Computed values

- hydroxylated monoclinic HfO2(-111), with 2.3 terminal OH and 2.3 bridging OH per nm², O atom (in GaHO; bonded to H and Ga, and to Hf of the surface) of the adsorbed product of the step O-H* + O-Ga(OH)2* → (O)2Ga(OH)* + H2O (earlier: GaMe3 binds at O-H and loses Me as CH4, then H2O replaces the grafted group's Me with OH, releasing CH4 (twice)), coverage 0.76 per nm²: HSE06 ΔSCF on r2SCAN+rVV10 geometries (remark: its lab check passed, but had no case like this; the product may have lower forms) O 1s binding energy (referenced to the vacuum level of the adsorbate-free surface, calibrated to one measured line) 537.38 eV, ΔBE(O 1s) vs. the substrate peak 2.18 eV
- bare anatase TiO2(101), O atom (bonded to C, and to Ti of the surface; accepting an H bond from O) of intact adsorbed acetylacetone (enol), coverage 0.86 per nm²: PBEsol ΔSCF on r2SCAN+rVV10 geometries O 1s binding energy (referenced to the vacuum level of the adsorbate-free surface, calibrated to one measured line) 537.72 eV, ΔBE(O 1s) vs. the substrate peak 2.05 eV
- hydroxylated α-Al2O3 (0001) facet with bridge-bonded OH at a surface concentration of 15.3/nm², surface O atom (bonded to 2 Al, and to V of the adsorbate; accepting an H bond from O; 0.1 Å above the adsorbate-free surface's top heavy atom) beside the adsorbed product of the step O-H* + VO(OiPr)3 → O-VO(OiPr)2* + iPrOH, coverage 0.73 per nm²: r2SCAN ΔSCF on r2SCAN+rVV10 geometries (remark: its lab check passed, but had no case like this; the product may have lower forms) O 1s binding energy (referenced to the vacuum level of the adsorbate-free surface, calibrated to one measured line) 534.81 eV, ΔBE(O 1s) vs. the substrate peak 0.57 eV, O 1s CLS in the initial-state approximation, relative to the substrate peak 1.25 eV, screening component of the substrate-referenced oxygen 1s binding-energy shift -0.68 eV
- hydroxylated wurtzite ZnO(0001) (5.6 bridging OH/nm²), O atom (in C2H6InO; bonded to H and In, and to Zn of the surface) of the adsorbed product of the step O-InEt2* + H2O → O-InEt(OH)* + C2H6 (earlier: InEt3 binds at O-H and loses Et as C2H6), coverage 0.92 per nm²: PBEsol ΔSCF on r2SCAN+rVV10 geometries (remark: its lab check passed, but had no case like this; the slab has an unscreened polarization field; the slab's own field lowers the top's lines by roughly 0.2 eV against the substrate's; the product may have lower forms) O 1s binding energy (referenced to the vacuum level of the adsorbate-free surface, calibrated to one measured line) 534.65 eV, ΔBE(O 1s) vs. the substrate peak 1.13 eV